{"formula": "HCl-dosed hydroxylated m-HfO₂(001), 7.6 bridging OH/nm² before dosing and 1.9 HCl/nm² adsorbed", "case": "in-plane supercell area: 1.05 nm2", "xc": "r2SCAN+rVV10", "total number of ruptured back bonds in the cell": 0.0}
{"formula": "H-terminated Si(110) (one H per top Si atom) with 6.4 H per nm² additionally adsorbed", "case": "in-plane supercell area: 1.25 nm2", "xc": "r2SCAN+rVV10", "remark": "a rebuilt layer, which a real surface needn't reach", "total number of ruptured back bonds in the cell": 6}